Computed values

TASK gives the (010) surface plane of Ca2SnSe4 (calcium tin selenide) (#55) (slab thickness = 17.5 Å) a conduction band minimum below the vacuum level of 4.11 eV.
DFT-HSE06 predicts that a neutral native vanadium interstitial in V4AgTe8 (vanadium silver telluride) (#119) (26-atom supercell) has a density of states N(E) averaged over approximately EF ± 0.4 eV of 0.279 states/eV per atom, a spin polarization near the Fermi level of 14.03 %, a M_tot per cell of 17.85 μ_B and a maximum local spin moment of 2.641 μ_B.
r²SCAN+rVV10+SOC predicts that TeAsI (P21/m) (remark: doubtful: it includes the strain energy of another functional's geometry) has a formation energy of -0.25 eV per atom.
DFT-PBEsol predicts that the (100) surface of YPt5Al2 (I4/mmm) (10.2 Å film) has a WF of 4.58 eV.
r²SCAN+D3(BJ) predicts that a 2D sheet of Sn3Ge2Se10 (#12) (1 ML) has an energy of cleavage of 0.31 J m⁻².
DFT-HSE06 gives a neutral Cu vacancy defect (VCu) in NaCuClI (#156) (36-atom host supercell, chemical potentials taken from the elemental phases) (remark: doubtful: it includes the strain energy of another functional's geometry) a defect formation energy of 1.03 eV.
r²SCAN+D3(BJ)+SOC predicts that a (110)-oriented intermetallic Sr3Mg2Au3Sn surface (#38) (slab thickness = 8.2 Å) (remark: doubtful: it includes the strain energy of another functional's geometry) has a specific surface energy of 0.97 J m⁻².
DFT-HSE06 gives Al-site Au (AuAl) in Ti3AlC2 (titanium aluminum carbide) (#194) (with 25% gold) a density of states N(E) averaged over approximately EF ± 0.4 eV of 0.270 states/eV per atom.
SG4 predicts that Ti3Si4C7 (R3m) (remark: doubtful) has an average high-frequency dielectric constant of 12.89 and a direction-averaged n(0) of 3.590.
DFT-HSE06 gives a 2D sheet of PtS2 (platinum sulfide) (#61) (1 ML) a conduction band minimum below the vacuum level of 3.29 eV.
DFT-HSE06 gives a (110)-oriented film of intermetallic NbNi2Sn (about 11 Å thick, with germanium in place of the outermost tin) a calculated electronic band gap of 0.00 eV.
PET-OMat-S (machine-learned potential) predicts that Hf2Ta3VC6 (hafnium tantalum vanadium carbide) (#12) has a formation energy of -0.73 eV per atom.
DFT-PBEsol gives intermetallic Co7Pt6 (#166) a mean atomic volume of 12.7 Å^3/atom.
DFT-PBEsol predicts that Ga2Al6N6AsP (#8) has a mean atomic volume of 12.9 Å^3/atom.
DFT-PBEsol gives Ge substituting for Bi in CsNa2Bi (Pmmn) (25% Ge) a density of states N(E) averaged over approximately EF ± 0.4 eV of 0.574 states/eV per atom.
DFT-PBEsol gives a (101)-oriented Li6S2Se surface (#139) (slab thickness = 7.9 Å) a calculated lowest direct band-gap energy E_dir of 3.360 eV.
DFT-r2SCAN predicts that neutral Ta on the Mo site (TaMo) in TaNbMoP3 (tantalum niobium molybdenum phosphide) (#38) (30-atom host supercell, chemical potentials taken from the elemental phases) has a defect formation energy of -0.54 eV.
PET-OMat-S (machine-learned potential) gives a (10-10)-oriented intermetallic Mg6In2Ga surface (#189) (slab thickness = 6.9 Å) a specific surface energy of 0.58 J m⁻².
DFT-HSE06 gives KAlSe2 (C2/c) a calculated electronic band gap of 3.73 eV.
DFT-r2SCAN gives a neutral H interstitial defect (H_i) in Zr2S3 (zirconium sulfide) (#148) (40-atom supercell) a displacement d_max of the most displaced host atom of 0.240 angstrom.
DFT-PBEsol gives the (010) surface of GaAlB2P4 (Cm) (7.0 Å film) a conduction band minimum below the vacuum level of 4.82 eV.
SOGGA predicts that the (111) surface plane of Ni2As (nickel arsenide) (#225) (slab thickness = 6.2 Å) has a WF of 4.46 eV.
rMS-RPBEl gives Al substituting for Ge (next to 6 Cu and 3 Rh) in CuRhGe (P-62m) (1 in 9) (remark: doubtful: it includes the strain energy of another functional's geometry) a substitution energy E_sub of -0.33 eV.
DFT-r2SCAN gives K3MoSe4 (potassium molybdenum selenide) (#217) an a-axis lattice constant of 7.979 angstrom, a density of 3.459 g cm⁻³, an average nearest-neighbour interatomic distance of 2.707 angstrom and a mean bond length at the K site for 4-fold coordination of 3.258 angstrom.